DFT results

a SrTiO3/SrZrO3 superlattice (perovskite structure, (111) orientation) (alternating 3 and 1 cation planes, zero stress) was studied in PBEsol (remark: not checked against measurements), where its energy relative to 0.75 perovskite SrTiO3 + 0.25 perovskite SrZrO3 equals 60.0 meV per formula unit. Zr-doped SrTiO3 perovskite (1 Zr replacing Ti per 4 f.u.) (no external stress) was studied in r²SCAN+rVV10 (remark: not checked against measurements), where its energy relative to 0.75 perovskite SrTiO3 + 0.25 perovskite SrZrO3 equals 60.2 meV per formula unit.